Computed values

With transition-state theory on HSE06-D3(BJ)//r²SCAN+rVV10, we obtain for the reaction O-H* + RuCpEt(CO)2 → O-Ru(C5H5)(CO)2* + C2H6 (RuCpEt(CO)2 = dicarbonyl(cyclopentadienyl)(ethyl)ruthenium) at a full inhibitor layer of (dimethylamino)trimethylsilane (bound by SiMe3(NMe2) + H* → SiC3H9* + C2H7N; 0.7 per nm²) on methylated amorphous SiO2 with 2.8 × 10¹⁴ Si-CH3/cm² and 1.4 × 10¹⁴ OH/cm² (SiOCH model) (1.45 nm² slab cell, gas phase at 10 Pa) (remark: not checked against measurements; a higher saddle may lie on the way; an unconfirmed saddle; one patch of a glass that a learned potential made; the slab may have a lower form; with estimated vibrations) a log10 of the net rate per site in s⁻¹ at 150 °C, for this reaction in the absence of competing ones of -28.5, a log10 of the net rate per site in s⁻¹ at 250 °C, for this reaction in the absence of competing ones of -23.3 and a log10 of the net rate per site in s⁻¹ at 350 °C, for this reaction in the absence of competing ones of -19.8. Calculations on the process H2O2 + SiH2(SiH3)2 → SiH2(OOH)(SiH3) + SiH4 in the aqueous phase (purely implicit solvation in pure water, undissociated molecules at 1 M) with DLPNO-CCSD(T)/CBS//B3LYP-D4 plus ωB97M-V/SMD solvation (remark: checked against only a few measurements) yield a ΔG of reaction (25 °C) of -51.7 kJ/mol. Calculations on the reaction Ru(EtCp)2 → Ru(EtCp)* + EtCp* (Ru(EtCp)2 = bis(ethylcyclopentadienyl)ruthenium) at a full inhibitor layer of iodoethane (bound by EtI → C2H5* + I*; 2.7 per nm²) on Cu (111), bare (1.48 nm² slab cell, gas phase at 10 Pa) with transition-state theory on rev-vdW-DF2//r²SCAN+rVV10 (remark: not checked against measurements; a surface atom is drawn up, over an unknown barrier; from a constrained structure, not a true saddle; the final products' energy is unknown; with estimated vibrations) yield a log10 of the net rate per site in s⁻¹ at 150 °C, for this reaction in the absence of competing ones of -30.3, a log10 of the net rate per site in s⁻¹ at 250 °C, for this reaction in the absence of competing ones of -24.6 and a log10 of the net rate per site in s⁻¹ at 350 °C, for this reaction in the absence of competing ones of -20.7. Calculations on an isolated pair of neutral P and Rb atoms (lowest electronic state found, head-on collision, by centre-of-mass energy) with scalar-relativistic CCSD(T) (remark: not checked against measurements) yield a distance of closest approach r_0 at E = 1 eV of 2.253 angstrom, a distance of closest approach r_0 at E = 3 eV of 1.961 angstrom, a distance of closest approach r_0 at E = 10 eV of 1.624 angstrom, a distance of closest approach r_0 at E = 30 eV of 1.343 angstrom, a distance of closest approach r_0 at E = 100 eV of 1.045 angstrom and a distance of closest approach r_0 at E = 300 eV of 0.761 angstrom. With CCSD(T)//PBE0-D3(BJ), we obtain for the gas-phase reaction SiH3(NiPr2) + H2O → SiH3(OH) + HNiPr2 (remark: not checked against measurements; the barrier from the reactants' complex may be much higher) a ΔH‡ (298 K), one step, relative to separated reactants of 73.3 kJ/mol. Calculations on wurtzite AlN alloyed with Mg and Hf at 8.33% and 8.33% of the cation sites, respectively ((0001) thin film under +1% biaxial strain, one quasirandom Al40Mg4Hf4N48 supercell, monodomain state) with r²SCAN+rVV10 (remark: this method missed its lab check) yield a piezoelectric charge constant d33,f of a clamped film, perpendicular to the film plane of 7.82 pm/V. With ωB97M-V//ωB97X-D3(BJ), we obtain for the gas-phase insertion WH2Cp2 + SiH2 → WH(SiH3)Cp2 a κ_Eckart (highest TS, 100 °C) of 1, a κ_Eckart (highest TS, 200 °C) of 1, a κ_Eckart (highest TS, 300 °C) of 1 and a κ_Eckart (highest TS, 400 °C) of 1. Calculations on Ge–H bond oxidation in GeH3-H by aqueous HO2⁻ (microsolvated by 3 additional waters, 1 mol/L etchant, concerted oxidation) with ωB97M-V/SMD//B3LYP-D4 (remark: this method missed its lab check; probably too high, as this functional overestimates saddles with a long O-O bond) yield a Gibbs energy of the transition state relative to the separated reactants (Ge-O forms, H-O forms, Ge-H breaks, O-O breaks and H transfer, 25 °C) of 139.6 kJ/mol. With r²SCAN on r²SCAN+rVV10 geometries, we obtain for intact adsorbed SiF4 on bare α-Al2O3(0001) (coverage 0.73 per nm²) (remark: partly dissociated, with a bond stretched by over 18%; a bond of the surface opens) a ΔE_vac (adsorbate-covered minus adsorbate-free surface) of 0.41 eV. With r²SCAN on HSE06 geometries, we obtain for carbon replacing oxygen in o-HfO2 in Pca21, #29 (charge +3, spin 1/2, on the O site with 4 Hf at a mean 2.18 Å, about C1 symmetry, nucleus: Hf with 6 O at 2.02 to 2.32 Å and 1 C at 2.25 Å, 2.25 Å from the atom with the most spin) (remark: the electron may be partly the host's own) a net unpaired spin inside the atomic Voronoi polyhedron of 0.072 electrons. Calculations on the (21-32) twin boundary in hexagonal close-packed zirconium with LAK + Landauer transport (remark: the same calculation in r2SCAN missed its lab check) yield an ASR (area-specific resistance) of 3.08 fΩ m², an average electron reflection coefficient of 59.8 % and an area-normalised Landauer conductance, G/A of 0.1944 ×10¹⁵ S/m². With optB88-vdW//rev-vdW-DF2, we obtain for CH3NH2_ads → CH2NH2_ads + H_ads on aluminum-terminated RuAl(100) (remark: the same calculation in rev-vdW-DF2 missed its lab check) a transition-state energy relative to the gas-phase reactant of 0.40 eV. Calculations on a Ga atom (bonded to 4 O; 3.55 Å from the defect) (the higher in shift of 2 such) at an O vacancy holding two H (charge +2; as one H on metal and a hydroxyl; the missing O was bonded to 3 Ga; nearest metals Ga at 1.6 Å, Ga at 2.0 Å, Ga at 2.3 Å, Zn at 3.1 Å and Ga at 3.2 Å) in amorphous Ga-Zn oxide (Ga:Zn = 2:1) with r2SCAN (remark: not checked against measurements; a learned potential made the glass; without the cell's charged background, about 0.2 eV higher per unit of positive charge; with the core hole its sign may differ) yield an initial-state chemical shift of the Ga 1s binding energy from its mean in the defect-free film of 0.73 eV and an initial-state Ga 1s core-level binding energy shift relative to the same atom in the defect-free structure of 0.17 eV. Calculations on Au_2/ZnO(10-10) (wurtzite, bare surface) (lowest in energy among the heaped or upright isomers) with r²SCAN+rVV10 yield a closest Au···Au contact within the cluster of 2.47 angstrom, a nearest-neighbour distance to surface O of 2.14 angstrom, a Σq_Bader over the cluster atoms of -0.10 e, a net Hirshfeld spin moment of the cluster of 0.0 μ_B and an E_adh (vs. isolated cluster at its as-adsorbed geometry, positive if bound) of 1.92 eV. With LAK on r²SCAN geometries, we obtain for an O atom (neighbours Zn at 1.88 Å (which has 3 O), Zn at 2.01 Å (5 O), Zn at 2.12 Å (4 O), In at 2.16 Å (5 O); 2.63 Å from the defect) at interstitial H (charge 0; as H on metal; nearest metals Zn at 1.7 Å, In at 2.2 Å, Zn at 2.3 Å, Zn at 2.7 Å and In at 3.2 Å) in amorphous In-Zn mixed oxide with a molar In-to-Zn ratio of 1:2 (remark: a learned potential made the glass; the structure isn't a minimum in HSE06; this form is never the stable one in HSE06) a ¹⁷O isotropic hyperfine coupling constant of -19.8 MHz, a smallest-magnitude principal value of the ¹⁷O hyperfine tensor of -0.2 MHz, an oxygen-17 principal hyperfine parameter A of intermediate magnitude of 0.2 MHz and a principal ¹⁷O HFCC (largest in magnitude) of -59.5 MHz. With BEEF-vdW on rescaled rev-vdW-DF2 geometries, we obtain for F in place of one Si atom 3.8 Å below the Co/Si-terminated CoSi2(110) surface (remark: the same calculation in rev-vdW-DF2 missed its lab check on pure metals) an E_sub (F from HF(g) − ½H2(g), Si to Si(s)) of 2.80 eV. With RPBE on rescaled r²SCAN geometries, we obtain for the bound Cl–vacancy pair, with the vacancy on the Pt site, in cubic PtAl2 in Fm-3m, #225 (remark: not checked against measurements; a lower, broken-up form of the interstitial isn't counted) a log10 of the vacancy concentration per host atom required to trap 50% of the Cl at 100 °C of -50.3, a log10 of the vacancy concentration per host atom required to trap 50% of the Cl at 400 °C of -27.6 and a log10 of the vacancy concentration per host atom required to trap 50% of the Cl at 800 °C of -17.1. With harmonic transition-state theory on RPBE//rev-vdW-DF2, we obtain for CH3CH(a) → CH2CH(a) + H(a) on the Al-terminated (001) face of θ-CuAl2 a lg(k_fwd/s⁻¹) at 200 °C of -2.8, a lg(k_fwd/s⁻¹) at 300 °C of -0.2, a lg(k_fwd/s⁻¹) at 400 °C of 1.7 and a log₁₀(k_−1/s⁻¹), reverse step, per site with θ = 1 for each reacting adsorbate, T = 300 °C of 1.7. Calculations on Pbca ZrO2 doped with 6.25% Si on the cation sublattice plus 3.12% uncompensated vacancies on the O sublattice (fully relaxed, single Zr30Si2O62 SQS) with r²SCAN+rVV10 (remark: not checked against measurements) yield a shortest pseudocubic lattice parameter of 5.011 angstrom, an intermediate pseudocubic lattice parameter of 5.088 angstrom and a long-axis lattice parameter of the pseudocubic cell of 5.236 angstrom. With PBEsol on r²SCAN geometries, we obtain for Al substituting for C at the (111) coherent twin boundary in cubic SiC in F-43m, #216 (rotational twin, charge state -1) (remark: not checked against measurements) a dopant segregation energy at the site closest to the fault plane, taken from the side of the polar fault with the lower dopant energy, negative values meaning segregation is favored of 0.069 eV and a dopant segregation energy at the most favorable site near the fault, taken from the side of the polar fault with the lower dopant energy, negative values meaning segregation is favored of -0.012 eV. With binary-encounter-Bethe (BEB) theory on Hartree-Fock orbitals with an ωB97M-V threshold, we obtain for gaseous Nb(OEt)4 (name: tetraethoxoniobium) (remark: not checked against measurements; Hartree-Fock's electronic state may differ from DFT's) a total cross section for ionization by electron impact at 50 eV of 28.1 Å², a total cross section for ionization by electron impact at 70 eV of 30.7 Å², a total cross section for ionization by electron impact at 100 eV of 30.7 Å², a total cross section for ionization by electron impact at 200 eV of 25.2 Å², a total cross section for ionization by electron impact at 500 eV of 15.2 Å² and a total cross section for ionization by electron impact at 1000 eV of 9.31 Å². Calculations on orthorhombic Sr2Pt2Cd in Immm, #71 (structure optimized with r2SCAN, axes chosen so that c > b > a) with LAK + Boltzmann transport with a constant relaxation time (remark: the same calculation in r2SCAN missed its lab check on Hall coefficients for a constant mean free path; a component's sign depends on the scattering that is assumed) yield an ordinary low-field Hall coefficient R_H for B ∥ a at 295 K (negative for electrons) of 0.251 ×10⁻¹⁰ m³/C, a low-field Hall coefficient R_0 for H ∥ b at T = 295 K of -1.35 ×10⁻¹⁰ m³/C, an ordinary weak-field Hall coefficient at 295 K with the field along the c axis (negative for electron-like carriers) of 0.522 ×10⁻¹⁰ m³/C and a low-field ordinary Hall constant at 295 K, averaged over field directions (positive if hole-like) of -0.193 ×10⁻¹⁰ m³/C. With r²SCAN+rVV10, we obtain for t-Hf0.5Zr0.5O2:Mg (P42/nmc) with 3.12% Mg on the cation sublattice and 1.56% charge-compensating V_O on the O sublattice (-1% biaxial strain relative to the polar phase's (111) plane, lowest-energy orientation for this phase, one Zr16Hf15MgO63 SQS cell) (remark: the tetragonal cell is distorted, and is tetragonal only on average) an average Born effective charge of Mg of 2.27 e, an average Born effective charge of Hf of 5.23 e, an average Born effective charge of Zr of 5.36 e and an average Born effective charge of O of -2.64 e. Calculations on the GaBr + Br channel of gas-phase GaBr2 dissociation with CCSD(T)//ωB97X-D3(BJ) (remark: not checked against measurements) yield a 0 K bond dissociation energy of 1.47 eV. With r²SCAN+rVV10, we obtain for one Ne atom on free-standing monolayer 1H-MoS2 with O in place of one S of the upper face (remark: bonds of the sheet break open; new bonds form within the sheet) a ZPE correction (permeation TS minus free-gas reference) of 0.039 eV. With r²SCAN-D4//ωB97X-D3(BJ), we obtain for the gas-phase abstraction Ru(cymene)(tmm) + H → Ru(cyclo[C(C(CH3)2)CHCHC(CH3)CHCH])(tmm) + H2 (cymene: p-cymene, tmm: trimethylenemethane) (remark: the same calculation in ωB97M-V missed its lab check on transition metals' reaction enthalpies) an enthalpy change of the reaction at 298 K of -90.6 kJ/mol. With scalar-relativistic ωB97M-V, we obtain for an isolated pair of neutral Na and Hf atoms (lowest electronic state found, relative to the separate atoms) (remark: not checked against measurements; lacks spin-orbit coupling, which matters here) an interatomic potential energy U(r) at r = 1.5 Å of 13.49 eV, an interatomic potential energy U(r) at r = 1.6 Å of 9.439 eV, an interatomic potential energy U(r) at r = 1.8 Å of 4.912 eV, an interatomic potential energy U(r) at r = 2 Å of 2.718 eV, an interatomic potential energy U(r) at r = 2.2 Å of 1.534 eV and an interatomic potential energy U(r) at r = 2.4 Å of 0.778 eV. Calculations on the molybdenum–iridium interface formed by joining the bcc Mo(110) and fcc Ir(111) surfaces (bottom-to-top order, 14:15 surface-cell match, maximum strain 1.1%, 11° twist between close-packed rows of successive crystals) with r2SCAN (remark: an idealized interface) yield an interlayer distance between the lower Mo and the upper Ir of 2.29 angstrom and a closest Mo–Ir contact between the molybdenum below and the iridium above of 2.48 angstrom. Calculations on the gas-phase reaction Ge(NiPr2)4 → GeH(NiPr2)3 + iPrN=CMe2 with ωB97M(2)//PBE0-D3(BJ) (remark: not checked against measurements) yield a one-step enthalpy of the transition state relative to the reactants at 298 K of 270.8 kJ/mol. Calculations on SH⁻ formation from gaseous ZrH3(SH) by electron-induced ion-pair dissociation, leaving ZrH3⁺ with CCSD(T)//ωB97X-D3(BJ) (remark: not checked against measurements) yield a thermochemical onset at 0 K of 9.23 eV. Calculations on gaseous BBr2⁻ (anion of: boron dibromide) with ωB97M-V//ωB97X-D3(BJ) yield a lowest-energy spin multiplicity of 1. Calculations on the reaction SiHCl3 → SiHCl2* + Cl* (opening one of the surface's Si-Si bonds) on dimerized Si(100)-(2×1) surface saturated with one H atom per dimer atom (in-plane cell area 1.18 nm²) with r²SCAN+rVV10 yield a Si-Si separation at the saddle point (bond formed in the reaction) of 3.03 angstrom, a d_TS(Cl–Si) of the bond formed in the reaction of 2.36 angstrom, a Si–Cl separation at the saddle point for the bond that breaks of 2.15 angstrom, a Si-Si separation in the transition state, bond broken in the reaction of 3.31 angstrom and a lower bound on the saddle-point imaginary frequency of 167 cm⁻¹.